Relaxed structures from a DFT study of interstitial Au at the 90° Shockley partial in Si (Fd-3m)

They can include metastable forms and reference structures, such as a clean host or a free molecule. Learned potentials proposed many of the starting structures, and made any amorphous part.

The defect in the dipole's cell (AuSi576, charge +1), relaxed in r2SCAN:
577
Lattice="18.8433 -18.9121 -0.0004 21.0148 18.9121 -0.0003 0 0 15.3992" pbc="T T T"
Si 16.449 -12.991 0.037
Si 23.083 -12.985 0.041
Si 18.666 -12.203 0.033
Si 25.257 -12.146 0.037
Si 11.926 -9.849 0.027
Si 7.471 -6.65 0.044
Si 9.703 -5.787 0.042
Si 35.871 0.433 0.045
Si 30.671 3.454 0.011
Si 30.696 5.847 0.014
Si 32.938 6.662 0.034
Si 26.247 9.063 -0.001
Si 28.485 9.865 0.027
Si 15.177 12.144 0.032
Si 21.759 12.2 0.023
Si 23.97 12.996 0.037
Si 17.302 15.254 -0.002
Si 21.007 -16.15 0.087
Si 16.546 -15.349 0.076
Si 9.694 -3.371 0.062
Si 31.88 -2.933 0.089
Si 5.07 -2.747 0.096
Si 38.062 -0.411 0.099
Si 35.344 2.751 0.085
Si 8.639 2.896 0.125
Si 4.339 3.573 0.093
Si 23.877 15.356 0.073
Si 19.449 16.135 0.058
Si 4.74 -0.392 0.246
Si 2.485 0.404 0.169
Si 32.361 -0.683 0.459
Si 9.086 0.618 0.526
Si 11.354 0.626 1.422
Si 34.514 -0.736 1.48
Si 15.738 -0.401 1.693
Si 24.665 0.404 1.728
Si 19.893 -3.551 1.835
Si 13.146 -3.476 1.821
Si 26.466 -3.548 1.846
Si 15.445 -2.746 1.821
Si 22.13 -2.742 1.832
Si 22.402 -0.392 1.769
Si 28.92 -0.447 1.766
Si 17.999 0.388 1.761
Si 18.276 2.737 1.821
Si 24.952 2.751 1.839
Si 11.768 2.908 1.783
Si 20.511 3.543 1.837
Si 27.244 3.499 1.848
Si 13.983 3.592 1.805
Si 14.046 5.93 1.846
Si 15.268 -9.87 1.921
Si 21.948 -9.84 1.918
Si 28.511 -9.803 1.871
Si 17.506 -9.076 1.913
Si 24.146 -9.027 1.913
Si 30.725 -6.797 1.868
Si 17.547 -6.708 1.875
Si 24.174 -6.679 1.879
Si 13.081 -5.857 1.875
Si 19.782 -5.912 1.871
Si 26.383 -5.896 1.865
Si 35.055 -2.947 1.932
Si 28.686 -2.806 1.871
Si 20.623 5.901 1.871
Si 27.32 5.876 1.889
Si 16.254 6.691 1.869
Si 22.854 6.697 1.882
Si 9.678 6.794 1.862
Si 16.28 9.034 1.908
Si 22.894 9.06 1.915
Si 11.893 9.8 1.867
Si 18.477 9.837 1.914
Si 25.123 9.849 1.928
Si 18.448 12.19 1.948
Si 17.69 -16.143 2.002
Si 19.889 -15.349 2.003
Si 19.783 -12.993 1.962
Si 15.272 -12.254 1.951
Si 21.982 -12.195 1.959
Si 10.807 -9.027 1.952
Si 10.824 -6.622 1.954
Si 32.913 -6.038 1.977
Si 6.316 -5.884 1.974
Si 32.873 -3.721 2.041
Si 6.245 -3.513 2.009
Si 8.466 -2.649 2.022
Si 31.713 2.666 1.998
Si 5.432 2.767 2.029
Si 34.068 3.397 1.996
Si 7.56 3.659 2.037
Si 34.046 5.815 1.963
Si 7.5 5.99 1.967
Si 29.578 6.641 1.953
Si 29.599 9.042 1.953
Si 25.105 12.219 1.958
Si 20.645 12.984 1.954
Si 20.55 15.337 1.984
Si 22.739 16.146 2.005
Si 1.418 -0.406 2.09
Si 39.027 0.41 2.057
Si 5.803 0.421 2.197
Si 31.126 0.352 2.165
Si 8.083 -0.312 2.385
Si 12.371 -0.307 3.416
Au 33.417 -0.052 3.48
Si 14.664 0.401 3.593
Si 27.802 0.383 3.629
Si 12.024 -2.649 3.737
Si 19.074 -0.407 3.693
Si 25.591 -0.398 3.706
Si 21.328 0.403 3.704
Si 14.989 2.744 3.722
Si 17.212 3.53 3.749
Si 10.768 3.757 3.733
Si 18.628 -9.848 3.842
Si 25.217 -9.829 3.842
Si 14.157 -9.059 3.842
Si 20.844 -9.056 3.837
Si 27.413 -9.057 3.799
Si 14.192 -6.676 3.803
Si 20.874 -6.699 3.801
Si 27.413 -6.739 3.789
Si 29.633 -6.075 3.79
Si 16.446 -5.91 3.795
Si 23.087 -5.896 3.798
Si 29.635 -3.773 3.78
Si 16.547 -3.546 3.752
Si 23.182 -3.543 3.766
Si 18.808 -2.759 3.756
Si 25.398 -2.751 3.759
Si 28.303 2.703 3.813
Si 21.594 2.754 3.76
Si 23.851 3.549 3.769
Si 17.318 5.885 3.789
Si 23.959 5.911 3.804
Si 10.773 6.062 3.775
Si 12.991 6.738 3.775
Si 19.532 6.688 3.8
Si 26.21 6.685 3.82
Si 19.57 9.045 3.834
Si 12.995 9.059 3.796
Si 26.247 9.063 3.85
Si 15.198 9.813 3.842
Si 21.783 9.843 3.845
Si 21 -16.155 3.936
Si 16.541 -15.343 3.913
Si 16.438 -12.988 3.88
Si 23.075 -12.994 3.89
Si 18.658 -12.206 3.878
Si 25.248 -12.162 3.886
Si 11.92 -9.862 3.872
Si 7.473 -6.652 3.893
Si 9.704 -5.788 3.89
Si 9.696 -3.373 3.91
Si 5.068 -2.749 3.946
Si 37.893 -0.445 3.929
Si 35.329 2.781 3.938
Si 30.635 3.421 3.948
Si 4.333 3.566 3.942
Si 30.678 5.824 3.909
Si 32.925 6.645 3.888
Si 28.486 9.863 3.879
Si 15.172 12.143 3.895
Si 21.756 12.203 3.878
Si 17.341 12.983 3.88
Si 23.969 12.995 3.888
Si 17.257 15.339 3.93
Si 23.874 15.354 3.924
Si 19.433 16.127 3.916
Si 31.762 -2.919 3.977
Si 2.48 0.402 4.019
Si 8.642 2.896 3.974
Si 4.738 -0.394 4.098
Si 35.655 0.451 4.17
Si 31.131 -0.678 4.427
Si 9.091 0.619 4.373
Si 11.358 0.626 5.27
Si 28.902 -0.631 5.39
Si 15.739 -0.401 5.544
Si 18.001 0.386 5.614
Si 24.581 0.42 5.641
Si 11.769 2.908 5.633
Si 28.515 -9.798 5.722
Si 30.735 -6.791 5.726
Si 17.551 -6.699 5.726
Si 24.147 -6.707 5.728
Si 13.082 -5.859 5.724
Si 19.784 -5.909 5.723
Si 26.353 -5.945 5.712
Si 19.888 -3.55 5.689
Si 26.397 -3.61 5.688
Si 13.147 -3.478 5.67
Si 28.61 -2.935 5.679
Si 15.447 -2.747 5.671
Si 22.121 -2.744 5.69
Si 22.351 -0.391 5.654
Si 18.276 2.735 5.671
Si 24.926 2.762 5.708
Si 20.51 3.542 5.689
Si 27.213 3.523 5.736
Si 13.983 3.592 5.654
Si 14.045 5.93 5.695
Si 20.624 5.9 5.721
Si 16.254 6.689 5.719
Si 22.854 6.697 5.734
Si 9.681 6.798 5.712
Si 11.901 9.805 5.723
Si 17.671 -16.149 5.844
Si 19.874 -15.358 5.849
Si 13.071 -13.019 5.823
Si 19.77 -13.001 5.809
Si 15.303 -12.216 5.806
Si 21.971 -12.207 5.807
Si 21.934 -9.853 5.768
Si 15.284 -9.845 5.772
Si 17.517 -9.062 5.763
Si 10.808 -9.029 5.8
Si 24.13 -9.049 5.762
Si 10.825 -6.624 5.802
Si 32.915 -5.985 5.815
Si 6.318 -5.885 5.823
Si 27.309 5.893 5.757
Si 7.502 5.992 5.817
Si 29.57 6.65 5.824
Si 16.28 9.031 5.76
Si 29.598 9.048 5.811
Si 22.895 9.059 5.765
Si 18.475 9.839 5.761
Si 25.124 9.849 5.779
Si 18.443 12.193 5.797
Si 25.107 12.218 5.807
Si 20.638 12.993 5.805
Si 20.54 15.35 5.849
Si 32.857 -3.649 5.892
Si 6.248 -3.514 5.856
Si 34.987 -2.758 5.86
Si 8.469 -2.649 5.87
Si 1.373 -0.407 5.91
Si 38.949 0.396 5.877
Si 31.917 2.669 5.871
Si 5.435 2.768 5.876
Si 34.15 3.52 5.863
Si 7.563 3.661 5.886
Si 22.733 16.15 5.851
Si 5.814 0.423 6.039
Si 34.592 -0.417 6.102
Si 8.09 -0.312 6.231
Si 32.267 0.33 6.243
Si 12.373 -0.307 7.266
Si 27.996 0.326 7.382
Si 14.666 0.401 7.445
Si 25.71 -0.402 7.502
Si 27.418 -6.735 7.64
Si 29.638 -6.059 7.641
Si 16.448 -5.907 7.647
Si 29.641 -3.754 7.622
Si 16.545 -3.545 7.605
Si 23.188 -3.538 7.618
Si 18.805 -2.758 7.611
Si 25.407 -2.748 7.607
Si 12.025 -2.649 7.587
Si 19.058 -0.406 7.559
Si 21.301 0.406 7.582
Si 14.988 2.746 7.573
Si 28.371 2.672 7.623
Si 21.586 2.755 7.618
Si 17.212 3.527 7.6
Si 23.84 3.556 7.636
Si 10.767 3.757 7.583
Si 17.319 5.881 7.638
Si 10.773 6.062 7.625
Si 12.992 6.736 7.626
Si 19.532 6.687 7.648
Si 12.997 9.056 7.649
Si 16.448 -12.99 7.734
Si 23.075 -12.994 7.738
Si 18.664 -12.205 7.73
Si 25.249 -12.161 7.735
Si 11.922 -9.846 7.726
Si 18.631 -9.845 7.694
Si 25.219 -9.828 7.691
Si 14.163 -9.051 7.694
Si 20.846 -9.054 7.688
Si 27.416 -9.054 7.65
Si 14.193 -6.67 7.655
Si 20.876 -6.696 7.653
Si 7.473 -6.649 7.745
Si 23.09 -5.894 7.65
Si 9.705 -5.788 7.739
Si 30.703 5.805 7.748
Si 23.955 5.916 7.661
Si 26.204 6.695 7.682
Si 32.936 6.668 7.744
Si 19.57 9.045 7.679
Si 26.246 9.07 7.705
Si 15.195 9.826 7.684
Si 21.783 9.844 7.691
Si 28.486 9.868 7.734
Si 15.168 12.16 7.731
Si 21.758 12.203 7.722
Si 17.343 12.988 7.724
Si 23.97 12.998 7.733
Si 21 -16.153 7.779
Si 16.546 -15.35 7.77
Si 9.697 -3.372 7.759
Si 31.77 -2.889 7.831
Si 5.072 -2.746 7.789
Si 37.939 -0.401 7.843
Si 2.475 0.402 7.835
Si 35.345 2.766 7.795
Si 8.641 2.897 7.824
Si 30.706 3.388 7.776
Si 4.333 3.566 7.788
Si 17.248 15.342 7.769
Si 23.878 15.357 7.768
Si 19.422 16.154 7.776
Si 4.735 -0.392 7.924
Si 35.685 0.416 7.963
Si 9.093 0.62 8.221
Si 31.304 -0.618 8.263
Si 11.358 0.627 9.12
Si 29.053 -0.617 9.205
Si 15.734 -0.401 9.401
Si 26.427 -3.59 9.535
Si 13.146 -3.476 9.522
Si 19.895 -3.546 9.541
Si 28.642 -2.903 9.524
Si 15.445 -2.746 9.524
Si 22.131 -2.739 9.541
Si 22.406 -0.39 9.488
Si 17.994 0.388 9.477
Si 24.668 0.405 9.455
Si 18.271 2.736 9.526
Si 24.96 2.752 9.544
Si 11.768 2.909 9.483
Si 20.504 3.542 9.543
Si 13.982 3.595 9.506
Si 14.044 5.934 9.549
Si 15.29 -9.838 9.623
Si 21.943 -9.845 9.618
Si 28.515 -9.799 9.573
Si 17.523 -9.056 9.615
Si 24.139 -9.039 9.612
Si 30.736 -6.789 9.575
Si 17.556 -6.694 9.577
Si 24.161 -6.696 9.578
Si 13.082 -5.856 9.576
Si 19.789 -5.904 9.575
Si 26.367 -5.928 9.562
Si 27.259 3.494 9.556
Si 20.621 5.898 9.57
Si 27.327 5.873 9.593
Si 16.254 6.69 9.564
Si 22.849 6.701 9.586
Si 9.68 6.797 9.563
Si 16.282 9.031 9.599
Si 22.894 9.062 9.615
Si 11.899 9.807 9.573
Si 18.478 9.838 9.606
Si 25.121 9.856 9.629
Si 18.452 12.191 9.636
Si 20.647 12.992 9.649
Si 17.7 -16.141 9.696
Si 19.894 -15.346 9.7
Si 13.084 -13.008 9.671
Si 19.785 -12.991 9.66
Si 15.314 -12.208 9.656
Si 21.982 -12.198 9.658
Si 10.809 -9.022 9.653
Si 10.824 -6.618 9.654
Si 32.919 -5.992 9.662
Si 6.316 -5.878 9.671
Si 32.865 -3.659 9.733
Si 6.248 -3.508 9.704
Si 34.997 -2.772 9.703
Si 8.469 -2.648 9.718
Si 39.07 0.416 9.726
Si 31.954 2.66 9.727
Si 5.431 2.768 9.724
Si 34.173 3.535 9.706
Si 7.56 3.661 9.735
Si 7.501 5.992 9.667
Si 29.586 6.637 9.662
Si 29.603 9.041 9.656
Si 25.106 12.224 9.656
Si 20.553 15.347 9.683
Si 22.746 16.149 9.697
Si 1.446 -0.401 9.762
Si 34.621 -0.427 9.871
Si 5.805 0.422 9.879
Si 8.084 -0.311 10.074
Si 32.345 0.322 10.098
Si 12.365 -0.307 11.118
Si 28.072 0.324 11.213
Si 25.772 -0.395 11.347
Si 14.656 0.401 11.296
Si 12.022 -2.649 11.438
Si 19.085 -0.406 11.404
Si 21.345 0.402 11.422
Si 14.986 2.744 11.423
Si 10.765 3.758 11.434
Si 18.639 -9.838 11.544
Si 25.224 -9.822 11.542
Si 14.167 -9.047 11.544
Si 20.854 -9.046 11.539
Si 27.421 -9.046 11.501
Si 14.196 -6.667 11.505
Si 20.886 -6.689 11.504
Si 27.428 -6.725 11.49
Si 29.647 -6.046 11.492
Si 16.451 -5.904 11.497
Si 23.102 -5.885 11.5
Si 29.66 -3.74 11.47
Si 16.55 -3.541 11.455
Si 23.206 -3.529 11.467
Si 18.813 -2.755 11.462
Si 25.43 -2.736 11.454
Si 28.395 2.671 11.469
Si 21.598 2.754 11.462
Si 17.207 3.532 11.451
Si 23.855 3.547 11.47
Si 17.315 5.886 11.487
Si 23.96 5.91 11.504
Si 10.772 6.063 11.477
Si 12.989 6.744 11.479
Si 19.532 6.683 11.495
Si 26.21 6.686 11.516
Si 19.574 9.036 11.522
Si 12.994 9.067 11.504
Si 26.247 9.066 11.548
Si 15.202 9.812 11.528
Si 21.784 9.844 11.541
Si 21.005 -16.15 11.635
Si 16.567 -15.338 11.618
Si 16.461 -12.981 11.584
Si 23.08 -12.989 11.59
Si 18.675 -12.196 11.58
Si 25.252 -12.156 11.587
Si 11.926 -9.842 11.576
Si 7.47 -6.645 11.59
Si 9.703 -5.786 11.59
Si 9.694 -3.37 11.611
Si 5.075 -2.746 11.641
Si 38.035 -0.4 11.647
Si 35.82 0.426 11.648
Si 35.375 2.768 11.624
Si 30.729 3.39 11.617
Si 4.338 3.571 11.642
Si 30.714 5.808 11.595
Si 32.945 6.673 11.592
Si 28.484 9.872 11.573
Si 15.186 12.14 11.565
Si 21.762 12.203 11.57
Si 17.358 12.975 11.565
Si 23.973 12.998 11.584
Si 17.277 15.326 11.597
Si 23.882 15.356 11.618
Si 19.447 16.148 11.609
Si 31.799 -2.9 11.68
Si 2.51 0.408 11.697
Si 8.638 2.898 11.673
Si 4.756 -0.39 11.785
Si 31.383 -0.623 12.112
Si 9.081 0.619 12.072
Si 11.349 0.625 12.97
Si 29.131 -0.594 13.065
Si 15.736 -0.4 13.244
Si 22.439 -0.389 13.341
Si 17.998 0.389 13.313
Si 24.717 0.402 13.307
Si 11.765 2.906 13.333
Si 28.518 -9.79 13.424
Si 30.739 -6.759 13.436
Si 17.56 -6.69 13.427
Si 24.171 -6.687 13.429
Si 13.082 -5.856 13.425
Si 19.794 -5.9 13.424
Si 26.378 -5.913 13.412
Si 26.448 -3.575 13.384
Si 13.145 -3.476 13.372
Si 19.905 -3.542 13.39
Si 28.662 -2.869 13.368
Si 15.445 -2.745 13.372
Si 22.145 -2.735 13.39
Si 18.276 2.738 13.371
Si 24.961 2.753 13.388
Si 20.51 3.544 13.387
Si 27.25 3.5 13.386
Si 13.979 3.591 13.354
Si 14.044 5.929 13.395
Si 20.623 5.902 13.42
Si 27.323 5.878 13.435
Si 16.251 6.69 13.417
Si 22.854 6.697 13.431
Si 9.682 6.804 13.414
Si 11.897 9.828 13.431
Si 18.484 9.816 13.449
Si 13.099 -13.002 13.516
Si 19.784 -12.991 13.513
Si 15.324 -12.201 13.504
Si 21.982 -12.195 13.51
Si 15.295 -9.833 13.473
Si 21.947 -9.841 13.469
Si 17.527 -9.052 13.464
Si 10.809 -9.023 13.502
Si 24.144 -9.031 13.463
Si 10.824 -6.619 13.504
Si 32.944 -6.022 13.496
Si 6.316 -5.883 13.523
Si 35.039 -2.781 13.519
Si 34.823 -0.402 13.549
Si 34.195 3.541 13.543
Si 7.504 5.996 13.518
Si 29.574 6.661 13.489
Si 16.28 9.032 13.453
Si 22.895 9.059 13.463
Si 29.598 9.056 13.496
Si 25.123 9.85 13.477
Si 18.465 12.159 13.469
Si 25.106 12.22 13.507
Si 20.651 12.987 13.498
Si 20.56 15.343 13.528
Si 22.75 16.148 13.547
Si 17.694 -16.144 13.552
Si 19.891 -15.346 13.555
Si 32.92 -3.703 13.551
Si 6.246 -3.512 13.557
Si 8.466 -2.648 13.571
Si 1.457 -0.4 13.613
Si 39.087 0.415 13.572
Si 31.982 2.685 13.57
Si 5.435 2.771 13.578
Si 7.563 3.664 13.587
Si 5.805 0.424 13.745
Si 32.607 0.378 13.79
Si 8.083 -0.311 13.934
Si 12.367 -0.307 14.966
Si 28.156 0.339 15.094
Si 14.661 0.401 15.143
Si 19.075 -0.405 15.243
Si 25.822 -0.398 15.213
Si 27.449 -6.693 15.342
Si 16.448 -5.906 15.345
Si 23.103 -5.883 15.349
Si 29.681 -3.628 15.339
Si 16.548 -3.544 15.303
Si 23.215 -3.527 15.318
Si 18.809 -2.756 15.306
Si 25.445 -2.734 15.307
Si 12.022 -2.648 15.288
Si 21.33 0.404 15.251
Si 14.988 2.745 15.271
Si 28.373 2.698 15.304
Si 21.597 2.755 15.308
Si 17.211 3.531 15.298
Si 23.856 3.548 15.316
Si 10.765 3.755 15.284
Si 17.317 5.886 15.338
Si 10.772 6.06 15.325
Si 12.991 6.735 15.324
Si 19.532 6.688 15.349
Si 12.996 9.054 15.346
Si 18.634 -9.843 15.395
Si 25.233 -9.808 15.392
Si 14.163 -9.051 15.393
Si 20.851 -9.048 15.389
Si 27.432 -9.023 15.351
Si 14.194 -6.67 15.355
Si 20.886 -6.69 15.353
Si 29.663 -5.965 15.352
Si 23.96 5.91 15.353
Si 26.211 6.684 15.365
Si 19.57 9.045 15.382
Si 15.198 9.814 15.385
Si 21.784 9.841 15.392
Si 17.371 12.924 15.394
